Calculated properties

GaS in Pnnm, starting from the P21/c structure by DFT (PBEsol) -> mass per unit volume 4.216 g/cc, cell length c 3.637 Å; vs measured: GaS (P63/mmc): density 3.86 g/cm³ (298 K)
HfZr2CoNi2Al3 in Amm2, -1% biaxial strain in the (001) plane by DFT (PBEsol) -> D(E) averaged from about 0.2 eV below to about 0.2 eV above EF 0.678 states/eV per atom, elastic strain energy 2.161 meV/atom, mean in-plane normal stress in the tension-positive convention -2.254 GPa
Ti3Pd5 in P4/mmm, uniaxial [100] strain of +2.4% by hybrid DFT (HSE06) -> calculated band gap Eg 0.0 eV
YSc2In2N5 in R3m by DFT (r2SCAN) -> electron band mass 0.42 m_e
Ba6Ni5O15 in R32 by hybrid DFT (HSE06) -> calculated band gap Eg 2.5 eV
Ca4Mg2As2BiSb in Cm, uniaxial [001] strain of -0.5% by DFT (r2SCAN) -> maximum first-shell Bi–neighbour separation r_max 3.306 Å
CoNi4 in R-3m by PBEsol+DMFT -> largest persistent d-electron local moment in the paramagnet 0.931 Bohr magnetons, largest instantaneous d-electron local moment 1.653 Bohr magnetons, m*/m_band 2.232
Pd2PtNi9 in P4/mmm, on the lattice of Fe2PtNi9 by DFT (PBEsol) -> D(E) averaged from about 0.4 eV below to about 0.4 eV above EF 1.464 states/eV per atom, spin polarization around the Fermi energy -52.96 %, largest atomic spin magnetic moment 0.674 Bohr magnetons
PdIn2F5 in P4/mmm, +2% biaxial strain in the (001) plane by DFT (r2SCAN) -> real refractive index (193 nm) 1.105, optical constant k at λ = 193 nm 1.288
Pd8CuAuIn6 in I4/mmm by DFT (r2SCAN) -> lattice parameter a 4.631 Å, cell length c 25.13 Å, mass per unit volume 11.10 g/cc, average nearest-neighbor distance ⟨dNN⟩ 2.784 Å, min. Au–1NN distance 2.756 Å, maximum first-shell Au–neighbour separation r_max 3.275 Å
ordered Nb0.8Ta0.2W in P4/mmm by hybrid DFT (HSE06) -> D(E) averaged from about 0.2 eV below to about 0.2 eV above EF 0.557 states/eV per atom
CrAl2S4 in P-1 by hybrid DFT (HSE06) (remark: doubtful: it includes the strain energy of another functional's geometry) -> enthalpy of formation -1.1 eV/atom